Computed values

| formula | symmetry | case | method | remark | highest optical phonon frequency at Γ [cm^-1] |
|---|---|---|---|---|---|
| tetragonal K2MnCl4Br2 | I4/mmm | +2.4% biaxial strain in the (001) plane | r2SCAN | without LO-TO splitting | 345 |